{"formula": "SnK2Te3", "sg": "#64", "xc": "r2SCAN+rVV10", "mean Bader basin volume (K) [Å³]": 22.5, "mean Bader basin volume (Sn) [Å³]": 24.2, "mean Bader basin volume (Te) [Å³]": 48.4}
{"formula": "C8H12O2", "sg": "#2", "xc": "r2SCAN+rVV10", "energy of formation [eV per atom]": -0.30}
{"formula": "NiBaAtO6", "sg": "#5", "xc": "HSE", "theoretical band gap [eV]": 2.21}
{"formula": "AlTa3N", "sg": "#63", "xc": "r²SCAN", "field gradient Vzz (Al) [×10²¹ V/m²]": -1.71, "field gradient's asymmetry (Al)": 0.94, "quadrupole coupling size (Al) [MHz]": 6.07, "highest NQR line (Al) [MHz]": 1.62, "field gradient Vzz (N) [×10²¹ V/m²]": -1.37, "field gradient's asymmetry (N)": 0.77}
{"formula": "SrAg4Al9", "sg": "I4/mcm", "xc": "r²SCAN", "width of hyperbolic range [eV]": 0.00, "mean interband ε2 from 800 to 2500 nm": 66}
{"formula": "ScRbGeS3", "sg": "#11", "xc": "r2SCAN+rVV10", "field gradient Vzz (Rb) [×10²¹ V/m²]": -5.28, "field gradient's asymmetry (Rb)": 0.51, "quadrupole coupling size (Rb) [MHz]": 17.0, "highest NQR line (Rb) [MHz]": 8.88, "field gradient Vzz (Sc) [×10²¹ V/m²]": 0.24, "field gradient's asymmetry (Sc)": 0.92}
{"formula": "SnLi2Cl6", "sg": "#162", "xc": "r2SCAN+rVV10", "nearest neighbours (Sn–Cl) [Å]": 2.45, "nearest neighbours (Li–Cl) [Å]": 2.54}
{"formula": "CoMn2V", "sg": "#123", "xc": "r²SCAN", "electrons per atom (filled shells, V 3d)": 3.9, "band centre from the Fermi level (filled shells, V 3d) [eV]": -1.74, "electrons per atom (filled shells, Mn 3d)": 5.8, "band centre from the Fermi level (filled shells, Mn 3d) [eV]": -2.05, "electrons per atom (filled shells, Co 3d)": 7.8, "band centre from the Fermi level (filled shells, Co 3d) [eV]": -1.89}